Calculated properties

r²SCAN gives Y₂IrPd₃Ge₄ [P4mm] a nearest neighbours (Ir–Ge) of 2.40 Å, a nearest neighbours (Pd–Ge) of 2.42 Å, a nearest neighbours (Y–Pd) of 3.22 Å and a nearest neighbours (Y–Ge) of 3.23 Å.